Simulation summary

| Formula | Space group | Case | Functional | Remark | Result |
|---|---|---|---|---|---|
| m-HfO₂ | - | Zr_Hf-Cuᵢ associate, charge state +2, total spin 1/2, approximate point group C1 | DD-PBE0 on HSE06 geometries | - | total copper spin population 0.62 electrons; total hafnium spin population -0.01 electrons; total oxygen spin population 0.39 electrons; total zirconium spin population 0.00 electrons |
| argutite (GeO₂) | - | Cu_Ge, charge state -2, total spin 1/2, point group close to C2h | DD-PBE0 on HSE06 geometries | - | total copper spin population 0.80 electrons; total germanium spin population 0.00 electrons; total oxygen spin population 0.20 electrons |
| zircon-type HfSiO₄ | - | Cu_Hf, spin-3/2 center with charge 0, near-Cs symmetry | HSE06 | a lower, rearranged state exists; the ground state is unsure | total copper spin population 1.08 electrons; total hafnium spin population -0.01 electrons; total oxygen spin population 1.94 electrons; total silicon spin population -0.01 electrons |
| quartz (SiO₂) | P3₂21 | Sn_Si-Cuᵢ associate, charge state +2, total spin 1/2, approximate point group C1 | DD-PBE0 on HSE06 geometries | - | total copper spin population 0.85 electrons; total oxygen spin population 0.14 electrons; total silicon spin population 0.00 electrons; total tin spin population 0.00 electrons |